Calculated properties

1. AcMg (Pm3̄m): isotropic Eliashberg theory in PBEsol, with spin-orbit coupling superconducting transition temperature from isotropic Eliashberg theory including spin-orbit coupling 0.9 K
2. Hf₃Te₂ (I4/mmm): isotropic Eliashberg theory in PBEsol, with spin-orbit coupling superconducting transition temperature from isotropic Eliashberg theory including spin-orbit coupling 0.1 K
3. Nb₃Se₂ (I4/mmm): isotropic Eliashberg theory in PBEsol, with spin-orbit coupling superconducting transition temperature from isotropic Eliashberg theory including spin-orbit coupling 0.2 K
4. WZnAl₂ (I4/mmm): isotropic Eliashberg theory in PBEsol, with spin-orbit coupling superconducting transition temperature from isotropic Eliashberg theory including spin-orbit coupling 0.0 K